Q: What does HSE06 hybrid DFT give for Li_Al-C_N in wurtzite aluminum nitride (charge 0, spin 1/2, about Cs symmetry, nucleus: N with 4 Al at 1.86 to 1.88 Å, 2.79 Å from the atom with the most spin, mean of 2 alike) (remark: this charge is never the stable one)?
A: The ¹⁴N A-tensor eigenvalue of smallest magnitude is 0.68 MHz, the ¹⁴N HFC principal value A_ii (second largest in magnitude) is 0.80 MHz, the ¹⁴N hyperfine A-tensor eigenvalue with the largest absolute value is 5.44 MHz and the core-polarization correction to the ¹⁴N Fermi-contact hyperfine coupling is -1.35 MHz.

Q: What does HSE06 hybrid DFT give for Ca_Ga-As_N in hexagonal gallium(III) nitride (charge 0, spin 1/2, about C3v symmetry, nucleus: N with 3 Ga at 1.88 to 1.91 Å and 1 Ca at 2.19 Å, 3.52 Å from the atom with the most spin, mean of 3 alike)?
A: The ¹⁴N A-tensor eigenvalue of smallest magnitude is 0.41 MHz, the ¹⁴N HFC principal value A_ii (second largest in magnitude) is 0.44 MHz, the ¹⁴N hyperfine A-tensor eigenvalue with the largest absolute value is 3.66 MHz and the core-polarization correction to the ¹⁴N Fermi-contact hyperfine coupling is -0.96 MHz.

Q: What does HSE06 hybrid DFT give for the Mg_B defect in h-boron nitride (space group P6_3/mmc) (at the measured lattice, charge 0, spin 1/2, about C1 symmetry, nucleus: N with 2 B at 1.42 to 1.43 Å and 1 Mg at 1.99 Å, with the most spin)?
A: The ¹⁴N A-tensor eigenvalue of smallest magnitude is 17.3 MHz, the ¹⁴N HFC principal value A_ii (second largest in magnitude) is 19.5 MHz, the ¹⁴N hyperfine A-tensor eigenvalue with the largest absolute value is 113 MHz and the core-polarization correction to the ¹⁴N Fermi-contact hyperfine coupling is -31.4 MHz.

Task: estimate the HSE06 hybrid DFT result for N on O's site next to Nb on Zr's site in monoclinic ZrO2 (space group P21/c) (charge -1, spin 1/2, on the O site with 4 Zr at a mean 2.21 Å, about C1 symmetry, nucleus: N with 1 Nb at 2.04 Å and 3 Zr at 2.14 to 2.21 Å, part of the defect, 2.04 Å from the atom with the most spin).
Answer: ¹⁴N A-tensor eigenvalue of smallest magnitude -1.13 MHz, ¹⁴N HFC principal value A_ii (second largest in magnitude) -2.88 MHz, ¹⁴N hyperfine A-tensor eigenvalue with the largest absolute value -3.76 MHz and core-polarization correction to the ¹⁴N Fermi-contact hyperfine coupling 0.58 MHz